Simulation summary

a learned potential, on slabs that it relaxed and DFT didn't run on KBiO2 [C2/c] finished: weighted surface energy ⟨γ⟩ from the Wulff construction (slabs optimised with an ML potential, not with DFT) = 0.40 J m-2, percentage area of the dominant form in the equilibrium habit, from slabs optimised with a machine-learned interatomic potential and not DFT = 29 %, Wulff shape flatness (MLIP-relaxed slabs, no DFT relaxation) = 1.35, equilibrium crystal shape (ECS) elongation from MLFF-relaxed slabs without DFT relaxation = 1.26, sphericity of the equilibrium crystal shape from slabs relaxed with a machine-learning potential rather than DFT = 0.89
a learned potential, on slabs that it relaxed and DFT didn't run on Na3Ba4SiO [No. 140], face: (0 0 1) finished: weighted surface energy ⟨γ⟩ from the Wulff construction (slabs optimised with an ML potential, not with DFT) = 0.25 J m-2, percentage area of the dominant form in the equilibrium habit, from slabs optimised with a machine-learned interatomic potential and not DFT = 56 %, Wulff shape flatness (MLIP-relaxed slabs, no DFT relaxation) = 1.23, equilibrium crystal shape (ECS) elongation from MLFF-relaxed slabs without DFT relaxation = 1, sphericity of the equilibrium crystal shape from slabs relaxed with a machine-learning potential rather than DFT = 0.92, relative area of the {001} form in the equilibrium morphology (slabs optimised with a machine-learning force field, not by DFT) = 22 %
a learned potential, on slabs that it relaxed and DFT didn't run on In4S3 [No. 58] finished: weighted surface energy ⟨γ⟩ from the Wulff construction (slabs optimised with an ML potential, not with DFT) = 0.52 J m-2, percentage area of the dominant form in the equilibrium habit, from slabs optimised with a machine-learned interatomic potential and not DFT = 28 %, Wulff shape flatness (MLIP-relaxed slabs, no DFT relaxation) = 1.24, equilibrium crystal shape (ECS) elongation from MLFF-relaxed slabs without DFT relaxation = 1.27, sphericity of the equilibrium crystal shape from slabs relaxed with a machine-learning potential rather than DFT = 0.92
a learned potential, on slabs that it relaxed and DFT didn't run on LiYF4 (lithium yttrium fluoride) [No. 88] finished: weighted surface energy ⟨γ⟩ from the Wulff construction (slabs optimised with an ML potential, not with DFT) = 0.71 J m-2, percentage area of the dominant form in the equilibrium habit, from slabs optimised with a machine-learned interatomic potential and not DFT = 57 %, Wulff shape flatness (MLIP-relaxed slabs, no DFT relaxation) = 1, equilibrium crystal shape (ECS) elongation from MLFF-relaxed slabs without DFT relaxation = 1.13, sphericity of the equilibrium crystal shape from slabs relaxed with a machine-learning potential rather than DFT = 0.93
a learned potential, on slabs that it relaxed and DFT didn't run on Hg13Se2 [C2/m] finished: weighted surface energy ⟨γ⟩ from the Wulff construction (slabs optimised with an ML potential, not with DFT) = 0.30 J m-2, percentage area of the dominant form in the equilibrium habit, from slabs optimised with a machine-learned interatomic potential and not DFT = 38 %, Wulff shape flatness (MLIP-relaxed slabs, no DFT relaxation) = 1.64, equilibrium crystal shape (ECS) elongation from MLFF-relaxed slabs without DFT relaxation = 1.07, sphericity of the equilibrium crystal shape from slabs relaxed with a machine-learning potential rather than DFT = 0.85
a learned potential, on slabs that it relaxed and DFT didn't run on Rb3Li3Fe2F12 [Ia-3d] finished: weighted surface energy ⟨γ⟩ from the Wulff construction (slabs optimised with an ML potential, not with DFT) = 0.39 J m-2, percentage area of the dominant form in the equilibrium habit, from slabs optimised with a machine-learned interatomic potential and not DFT = 97 %, Wulff shape flatness (MLIP-relaxed slabs, no DFT relaxation) = 1, equilibrium crystal shape (ECS) elongation from MLFF-relaxed slabs without DFT relaxation = 1, sphericity of the equilibrium crystal shape from slabs relaxed with a machine-learning potential rather than DFT = 0.91
a learned potential, on slabs that it relaxed and DFT didn't run on KGaTi3O8 [No. 10] finished: weighted surface energy ⟨γ⟩ from the Wulff construction (slabs optimised with an ML potential, not with DFT) = 0.86 J m-2, percentage area of the dominant form in the equilibrium habit, from slabs optimised with a machine-learned interatomic potential and not DFT = 30 %, Wulff shape flatness (MLIP-relaxed slabs, no DFT relaxation) = 1.47, equilibrium crystal shape (ECS) elongation from MLFF-relaxed slabs without DFT relaxation = 1.29, sphericity of the equilibrium crystal shape from slabs relaxed with a machine-learning potential rather than DFT = 0.89
a learned potential, on slabs that it relaxed and DFT didn't run on KSc4O6 [No. 11] finished: weighted surface energy ⟨γ⟩ from the Wulff construction (slabs optimised with an ML potential, not with DFT) = 0.58 J m-2, percentage area of the dominant form in the equilibrium habit, from slabs optimised with a machine-learned interatomic potential and not DFT = 53 %, Wulff shape flatness (MLIP-relaxed slabs, no DFT relaxation) = 2.82, equilibrium crystal shape (ECS) elongation from MLFF-relaxed slabs without DFT relaxation = 1.04, sphericity of the equilibrium crystal shape from slabs relaxed with a machine-learning potential rather than DFT = 0.76
a learned potential, on slabs that it relaxed and DFT didn't run on NaLiGe2N2 [No. 194], face: (0 0 1) finished: weighted surface energy ⟨γ⟩ from the Wulff construction (slabs optimised with an ML potential, not with DFT) = 0.87 J m-2, percentage area of the dominant form in the equilibrium habit, from slabs optimised with a machine-learned interatomic potential and not DFT = 37 %, Wulff shape flatness (MLIP-relaxed slabs, no DFT relaxation) = 1.05, equilibrium crystal shape (ECS) elongation from MLFF-relaxed slabs without DFT relaxation = 1, sphericity of the equilibrium crystal shape from slabs relaxed with a machine-learning potential rather than DFT = 0.92, relative area of the {001} form in the equilibrium morphology (slabs optimised with a machine-learning force field, not by DFT) = 26 %
a learned potential, on slabs that it relaxed and DFT didn't run on Sc13Ge16 [No. 63] finished: weighted surface energy ⟨γ⟩ from the Wulff construction (slabs optimised with an ML potential, not with DFT) = 1.04 J m-2, percentage area of the dominant form in the equilibrium habit, from slabs optimised with a machine-learned interatomic potential and not DFT = 50 %, Wulff shape flatness (MLIP-relaxed slabs, no DFT relaxation) = 1.47, equilibrium crystal shape (ECS) elongation from MLFF-relaxed slabs without DFT relaxation = 1.12, sphericity of the equilibrium crystal shape from slabs relaxed with a machine-learning potential rather than DFT = 0.85
a learned potential, on slabs that it relaxed and DFT didn't run on Ta3MoGa2C3 [No. 160] finished: weighted surface energy ⟨γ⟩ from the Wulff construction (slabs optimised with an ML potential, not with DFT) = 1.98 J m-2, percentage area of the dominant form in the equilibrium habit, from slabs optimised with a machine-learned interatomic potential and not DFT = 61 %, Wulff shape flatness (MLIP-relaxed slabs, no DFT relaxation) = 1.13, equilibrium crystal shape (ECS) elongation from MLFF-relaxed slabs without DFT relaxation = 1, sphericity of the equilibrium crystal shape from slabs relaxed with a machine-learning potential rather than DFT = 0.86
a learned potential, on slabs that it relaxed and DFT didn't run on KLaHf2Au4Ga4 [No. 187] finished: weighted surface energy ⟨γ⟩ from the Wulff construction (slabs optimised with an ML potential, not with DFT) = 0.98 J m-2, percentage area of the dominant form in the equilibrium habit, from slabs optimised with a machine-learned interatomic potential and not DFT = 50 %, Wulff shape flatness (MLIP-relaxed slabs, no DFT relaxation) = 2.58, equilibrium crystal shape (ECS) elongation from MLFF-relaxed slabs without DFT relaxation = 1, sphericity of the equilibrium crystal shape from slabs relaxed with a machine-learning potential rather than DFT = 0.81
a learned potential, on slabs that it relaxed and DFT didn't run on Fe4NiSb4 [No. 87] finished: weighted surface energy ⟨γ⟩ from the Wulff construction (slabs optimised with an ML potential, not with DFT) = 0.85 J m-2, percentage area of the dominant form in the equilibrium habit, from slabs optimised with a machine-learned interatomic potential and not DFT = 59 %, Wulff shape flatness (MLIP-relaxed slabs, no DFT relaxation) = 1, equilibrium crystal shape (ECS) elongation from MLFF-relaxed slabs without DFT relaxation = 1.87, sphericity of the equilibrium crystal shape from slabs relaxed with a machine-learning potential rather than DFT = 0.87
a learned potential, on slabs that it relaxed and DFT didn't run on SnGe8As [R-3m] finished: weighted surface energy ⟨γ⟩ from the Wulff construction (slabs optimised with an ML potential, not with DFT) = 0.59 J m-2, percentage area of the dominant form in the equilibrium habit, from slabs optimised with a machine-learned interatomic potential and not DFT = 64 %, Wulff shape flatness (MLIP-relaxed slabs, no DFT relaxation) = 3.37, equilibrium crystal shape (ECS) elongation from MLFF-relaxed slabs without DFT relaxation = 1, sphericity of the equilibrium crystal shape from slabs relaxed with a machine-learning potential rather than DFT = 0.72
a learned potential, on slabs that it relaxed and DFT didn't run on Fe2SnSe5 [No. 14] finished: weighted surface energy ⟨γ⟩ from the Wulff construction (slabs optimised with an ML potential, not with DFT) = 0.46 J m-2, percentage area of the dominant form in the equilibrium habit, from slabs optimised with a machine-learned interatomic potential and not DFT = 57 %, Wulff shape flatness (MLIP-relaxed slabs, no DFT relaxation) = 2.53, equilibrium crystal shape (ECS) elongation from MLFF-relaxed slabs without DFT relaxation = 1.11, sphericity of the equilibrium crystal shape from slabs relaxed with a machine-learning potential rather than DFT = 0.76
a learned potential, on slabs that it relaxed and DFT didn't run on Y2O3 (yttrium(III) oxide) [No. 167] finished: weighted surface energy ⟨γ⟩ from the Wulff construction (slabs optimised with an ML potential, not with DFT) = 1.48 J m-2, percentage area of the dominant form in the equilibrium habit, from slabs optimised with a machine-learned interatomic potential and not DFT = 52 %, Wulff shape flatness (MLIP-relaxed slabs, no DFT relaxation) = 1, equilibrium crystal shape (ECS) elongation from MLFF-relaxed slabs without DFT relaxation = 1.03, sphericity of the equilibrium crystal shape from slabs relaxed with a machine-learning potential rather than DFT = 0.94